{"compound": "Bi3Y2LuO9", "space_group": "P31m", "method": "HSE06@PBE", "theoretical band gap Eg [eV]": 3.35}
{"compound": "ScTaO4 (scandium tantalate)", "space_group": "C2/m", "method": "PBE", "formation energy [eV/atom]": -3.20}
{"compound": "ordered In0.6Al0.4P(100) surface", "space_group": "I-4m2", "system": "film thickness 4.0 Å", "method": "PBE", "electron affinity χ [eV]": 3.84}
{"compound": "ordered Sn0.25Si0.75", "space_group": "R3m", "system": "gallium atom occupying a tin lattice site, 1/7 substitution", "method": "r2SCAN", "substitution energy E_sub [eV]": -0.18}